Computed values

Task: estimate the r²SCAN result for K6AsBi [P-6m2] (-0.5% biaxial strain in the (10-10) plane).
Answer: energy relative to the unstrained cell 0.199 meV/atom and mean in-plane stress, positive in tension -0.132 GPa